First-principles data

Crystal, Symmetry, Case, Theory, Remark, Computed band gap [eV], experimental value
Mg3Sn, Pm-3m, -, PBE, -, 0.00, -
GeSnO2, Pma2, -, vdW-DF-cx, -, 1.75, -
LaSi2NbO8, I-4m2, -, HSE06, -, 3.74, -
TaInPCl, -, "2D sheet, biaxially strained in plane by +3%", HSEsol, -, 0.00, -
rock-salt NaBr, Fm-3m, -, GLLB-SC, -, 7.89, "band gap = 7.5 eV (rock-salt, approximate)"
CaGa2, Imma, -, WC, -, 0.00, -
SnGeSeTe, Pm, -, HSE06, -, 0.91, -
NaCl-type lithium iodide, -, external pressure of 2 GPa, GW (G₀W₀@LDA), -, 6.05, "LiI (NaCl structure, Fm-3m) at ambient pressure: band gap = 6.1 eV"
TiSiC2, P3m1, under biaxial strain of +0.8% in the (0001) plane, PBEsol, -, 0.75, -
Hf3Ta3Al2C4, P3m1, -, rVV10, -, 0.00, -
Zr2GeSiO8, P-4m2, under biaxial strain of -1.5% in the (100) plane, PBE0@PBE, -, 7.11, -
TaVO5, I4mm, at 6 GPa, TPSS, -, 0.30, -
BiSb3Te6, -, 2D sheet, GLLB-SC, -, 1.33, -
La3Ni2B2N3, I4/mmm, under biaxial strain of +2.4% in the (001) plane, rSCAN, -, 0.00, "unstrained La3Ni2B2N3 (I4/mmm): band gap = 0 eV (a metal, no gap)"
RbLaAu4O8, I-4, under biaxial strain of -3.6% in the (001) plane, PBEsol, -, 1.36, -
R-niobium pentoxide, -, under biaxial strain of +2% in the (001) plane, HSE06@PBE, doubtful: the result may owe much to the strain of another method's geometry, 4.17, unstrained Nb2O5 (amorphous): band gap = 3.4 eV